Simulation summary

Q: What does r²SCAN give for Ti2MnCo in Fm-3m?
A: The C11 is 362 GPa, the C12 is 97.7 GPa and the C44 is 79.5 GPa.

Task: estimate the r2SCAN+rVV10 result for La₄Ge₂SeS in P2/m, #10.
Answer: C11 111 GPa, C12 34.8 GPa, C13 45.5 GPa, C22 111 GPa, C23 50.5 GPa and C33 98.8 GPa

Q: What does r2SCAN+U give for TlCrP₂O₇ in P2₁/c, #14?
A: The C11 is 104 GPa, the C12 is 44.7 GPa, the C13 is 34.2 GPa, the C22 is 136 GPa, the C23 is 29.2 GPa and the C33 is 174 GPa.

Task: estimate the r2SCAN+rVV10 result for LaAgSe2 in P-421m.
Answer: C11 76.4 GPa, C12 51.1 GPa, C13 42.3 GPa, C33 73.9 GPa, C44 17.1 GPa and C66 39.2 GPa